{"compound": "Si", "space_group": "Fd-3m", "system": "ordered alloy with Sn on 1 of 8 Si sites, neutral Si7Sn cell of symmetry P-43m, in shear on (111) along [11-2], other stresses relaxed", "method": "r2SCAN", "d(Si–Sn) of the most stretched bond at shear strain γ = 0% [Å]": 2.529, "d(Si–Sn) of the most stretched bond at shear strain γ = 1.4% [Å]": 2.529, "d(Si–Sn) of the most stretched bond at shear strain γ = 3.5% [Å]": 2.530, "d(Si–Sn) of the most stretched bond at shear strain γ = 7% [Å]": 2.534, "d(Si–Sn) of the most stretched bond at shear strain γ = 10.5% [Å]": 2.540, "d(Si–Sn) of the most stretched bond at shear strain γ = 14% [Å]": 2.547}